DFT results

| formula | space group | case | method | remark | result |
|---|---|---|---|---|---|
| SrIrIn₂ | - | (001)-oriented slab, thickness: approx. 8 Å | rMS-RPBEl | doubtful | mean density of states in a window of roughly ±0.2 eV centred on EF 0.567 states/eV per atom |
| Fe₂PtNi | R3̄m | - | HSE12s | - | mean density of states in a window of roughly ±0.2 eV centred on EF 0.547 states/eV per atom; spin polarization ratio near the Fermi energy -55.41 %; largest on-site spin moment 3.512 μ_B |
| Ca₆PdAu₅(010) surface | Cmmm | film 15.1 angstroms in thickness | PBEsol | - | mean density of states in a window of roughly ±0.2 eV centred on EF 0.628 states/eV per atom |
| Nb5W3 | P4/mmm | - | r²SCAN+SOC | - | mean density of states in a window of roughly ±0.2 eV centred on EF 0.839 states/eV per atom |
| Au₃In₂Bi(010) surface | Cmcm | film 3.8 angstroms in thickness | r²SCAN | - | mean density of states in a window of roughly ±0.2 eV centred on EF 0.455 states/eV per atom |
| ScHfRhCo(110) surface | F4̄3m | film 11.2 angstroms in thickness | PBEsol | - | mean density of states in a window of roughly ±0.2 eV centred on EF 0.587 states/eV per atom; largest on-site spin moment 0.000 μ_B |
| CaMgAu₂ | - | (101̄0)-oriented slab, ≈9-Å-thick layer with the outermost Au substituted by Cu, indices in the ordered crystal's lattice basis | r²SCAN | - | mean density of states in a window of roughly ±0.2 eV centred on EF 0.409 states/eV per atom |
| Ba2FeBiO6 | Fm-3m | (110) surface, 11.7 Å film | r²SCAN | not the ground state | mean density of states in a window of roughly ±0.2 eV centred on EF 0.044 states/eV per atom; largest on-site spin moment 2.871 μ_B |